formula, case, method, remark, work function of the unfunctionalized surface [eV]
Al(111) (clean surface), "ordered monolayer of the thiol C6H5F9S (R-SH → RS* + ½ H2, R = 1H,1H,2H,2H-perfluorohexyl), 2.9 × 10¹⁴ molecules/cm², 1 per cell", BEEF-vdW on rev-vdW-DF2 geometries, not checked against measurements, 4.26
bare Ag(111), "ordered monolayer of the carboxylic acid C7HF5O2 (R-COOH → RCOO* + ½ H2, R = pentafluorophenyl), 3.97 molecules per nm², 2 per cell", optB88-vdW on rev-vdW-DF2 geometries, not checked against measurements; noisy by about 0.05 eV, 4.80
Ir(111) (clean surface), "ordered monolayer of the alkyne C12H5F17 (R-C≡CH → RCC* + ½ H2, R = 1H,1H,2H,2H-perfluorodecyl), 3.14 × 10¹⁴ molecules/cm², 2 per cell", optB88-vdW on rev-vdW-DF2 geometries, not checked against measurements; noisy by about 0.05 eV, 5.78
bare TiN(100) surface, "ordered monolayer of the sulfonic acid C10H5F17O3S (R-SO3H → RSO3* + ½ H2, R = 1H,1H,2H,2H-perfluorodecyl), 2.8 × 10¹⁴ molecules/cm², 1 per cell", optB88-vdW on rev-vdW-DF2 geometries, not checked against measurements; noisy by about 0.05 eV, 3.19
Nb(110) (clean surface), "ordered monolayer of the carboxylic acid C11H5F17O2 (R-COOH → RCOO* + ½ H2, R = 1H,1H,2H,2H-perfluorodecyl), 2.61 × 10¹⁴ molecules/cm², 1 per cell", optB88-vdW on rev-vdW-DF2 geometries, not checked against measurements; noisy by about 0.05 eV, 4.71